{"compound": "bixbyite In₂O₃", "space_group": "Ia3̄", "system": "zinc-on-indium substitution (Zn(In)), charge 0, spin 1/2, on the In site with 6 O at a mean 2.19 Å, about C2 symmetry, nucleus: In with 6 O at 2.12 to 2.24 Å, 2.24 Å from the atom with the most spin, mean of 2 alike", "method": "DD-PBE0 on HSE06 geometries", "remark": "a lower, rearranged state exists; the isotropic part lacks core polarization", "Fermi contact hyperfine parameter a of ¹¹⁵In [MHz]": -64.0, "anisotropic ¹¹⁵In hyperfine interaction constant b (A∥ = a + 2b) [MHz]": -0.90}